1. Zr5N2 (C2/c): r2SCAN meta-GGA magnetization M 0.00 Bohr magnetons per atom
2. film of Ag(111) (Fm-3m) on P(010) (Cmce): r2SCAN+rVV10 with HSE06 band edges (remark: this method failed a lab check: a barrier's change between two metals on one substrate) ΦBn 0.246 eV, ΦBp 0.147 eV
3. MgBr2(0001) (P-3m1) grown on Si(100) (Fd-3m), coincidence cell 4: r2SCAN+rVV10 shortest interatomic distance across the interface 3.62 angstrom, interfacial dipole energy -0.410 eV
4. P63/mmc WSe2(0001) on Pnma SrZnO2(001): r2SCAN+rVV10 separation work 0.535 J m⁻², shortest interatomic distance across the interface 3.00 angstrom, interfacial dipole energy -0.0109 eV